Computed values

Crystal  Space group  System  Method  Remark  Result
CdK2O2  I4/mmm, no. 139  -  DD-RSH-CAM  -  theoretical lowest direct bandgap 4.772 eV
GaAgY4  P4/mmm, no. 123  -  r2SCAN meta-GGA  -  formation energy from the elements -0.32 eV/atom
4H hexagonal silver  -  +2% biaxial strain in the (0001) plane  optB88-vdW  -  lowest zone-center optical phonon frequency (negative if imaginary) 62.09 cm^-1
Cs2SiH6  Fm-3m  -  DFT-LDA  -  lowest zone-center optical phonon frequency (negative if imaginary) 76.99 cm^-1; average electronic part of the relative permittivity 3.553; directionally averaged long-wavelength refractive index 1.885; refractive index difference n_e − n_o 0.000
WNb3Ta2  R-3m, no. 166  -  HSE06 hybrid DFT  -  formation energy from the elements 0.01 eV/atom
Zr2Te3SeCl4  Cm, no. 8  +4.5% shear strain between [100] and [010]  GLLB-SC  -  theoretical lowest direct bandgap 1.891 eV
B2 NiAl  Pm-3m  -  DFT (PBEsol)  without LO-TO splitting  highest phonon wavenumber at q = 0 (without LO–TO splitting) 304 cm^-1
W5AlTa4  P4/mmm, no. 123  -1% biaxial strain in the (001) plane  EAM (force field)  -  strain energy per atom 3.289 meV/atom; average in-plane stress (tensile positive) -3.102 GPa